compound	system	theory	remark	initial-state Zn 1s binding-energy shift (relative to its element's mean in the defect-free film) [eV]	initial-state Zn 1s binding-energy shift (relative to the same atom without the defect) [eV]
InGaZnO$_4$ in a low-density amorphous state at 5.24 g/cm³	Zn atom (bonded to 5 O; 3.65 Å from the defect) at an O vacancy (charge 0; the missing O was bonded to 2 Ga and 2 Zn; nearest metals Ga at 1.5 Å, Ga at 1.6 Å, Zn at 2.5 Å, Zn at 3.3 Å and Zn at 3.6 Å)	DFT (r2SCAN)	not checked against measurements; a learned potential made the glass; with the core hole its sign may differ	-0.53	-0.20